Crystal; Space group; Theory; Remark; Result
YPo; Fm-3m; r2SCAN+rVV10; One compound that might be among its lowest competing phases, Y8Po3 (structure by analogy, space group C2/m, with 44 atoms in its primitive cell), went uncalculated, so the energy above the hull may be too low; energy above hull 79 meV/atom
Fe1 Ni1 Pt2; I4/mmm, No. 139; DFT (r2SCAN); -; magnetic moment 1.24 μB/atom
Ag1 Ba2 Li1 O4; P4/mmm, No. 123; DFT (r2SCAN); -; "energy above hull 30 meV/atom; cohesive energy 4.39 eV/atom; density 5.89 g/cm³"
Al1 Ba1 Si1; P-6m2, No. 187; DFT (r2SCAN); -; "colour CIELAB (L*) 67; colour CIELAB (a*) -1; colour CIELAB (b*) 1; colour CIELAB (C*) 1"
Ag1 Ga2 Nb1; P4/mmm, No. 123; DFT (r2SCAN); -; "reflectance (450 nm) 47 %; reflectance (550 nm) 45 %; reflectance (633 nm) 45 %; reflectance (650 nm) 46 %"
Te2 Zn1 Zr6; P-62m, No. 189; DFT (r2SCAN); -; "mean Bader charge (Zr) 0.86 e; mean Bader charge (Zn) -1.67 e; mean Bader charge (Te) -1.73 e"
Ba2 O6 Re1 Sr1; R-3, No. 148; hybrid DFT (HSE06); -; calculated band gap 1.30 eV
CuCo3(PO4)4; Pm; r2SCAN+U; -; formation energy -1.84 eV/atom
Na2 Pb1 S4 U1; P2/m, No. 10; r2SCAN shifted to the HSE06 gap; -; "calculated onset above band gap 0.23 eV; onset of direct absorption at 10 per μm 3.04 eV; direct absorption at 589 nm 0.00 per μm; efficiency of an ideal solar cell 0.5 μm thick by direct absorption 9.5 %"
Ru1 Ta1 V1; P4/nmm, No. 129; DFT (r2SCAN); -; "permittivity at 633 nm (ε1) 9.1; permittivity at 633 nm (ε2) 33"
P1 Se2 Sn6 Te3; C2/m, No. 12; r2SCAN+rVV10; -; "plasma frequency 3.90 eV; rms Fermi velocity 7.72 ×10⁵ m/s; resistivity times mean free path 26.4 ×10⁻¹⁶ Ω m²; lowest plasma frequency 3.70 eV; highest plasma frequency 4.17 eV; resistivity times mean free path along best axis 23.4 ×10⁻¹⁶ Ω m²"
In2 N1 Zr6; Fm-3m, No. 225; DFT (r2SCAN); -; "plasma frequency 1.96 eV; rms Fermi velocity 1.88 ×10⁵ m/s; resistivity times mean free path 26.5 ×10⁻¹⁶ Ω m²; spin polarisation of current -78 %"
Mo2 Nb1 Ta1; P4/mmm, No. 123; DFT (r2SCAN); -; "plasma frequency 7.98 eV; rms Fermi velocity 8.63 ×10⁵ m/s; resistivity times mean free path 7.10 ×10⁻¹⁶ Ω m²; lowest plasma frequency 7.91 eV; highest plasma frequency 8.11 eV; resistivity times mean free path along best axis 6.99 ×10⁻¹⁶ Ω m²"
CsLiThTe3; Cmcm; r2SCAN+rVV10; -; "electron density of states mass 0.97 m_e; effective density of conduction states at 300 K 2.4e+19 per cm³; distance to the next conduction band 0.10 eV; hole mass 1.5 m_e; hole density of states mass 3.2 m_e; effective density of valence states at 300 K 1.5e+20 per cm³"
Hf2 N1 Sc1 Zn1; P4/mmm, No. 123; DFT (r2SCAN); -; "electrons per atom (filled shells, Sc 3d) 1.9; band centre from the Fermi level (filled shells, Sc 3d) -2.20 eV; electrons per atom (filled shells, Hf 5d) 3.1; band centre from the Fermi level (filled shells, Hf 5d) -2.41 eV; electrons per atom (filled shells, Zn 3d) 9.9; band centre from the Fermi level (filled shells, Zn 3d) -7.15 eV"
C3 N3 O1 Sc8; R-3m, No. 166; DFT (r2SCAN); -; "colour CIELAB (L*) 64; colour CIELAB (a*) -7; colour CIELAB (b*) 3; colour CIELAB (C*) 8"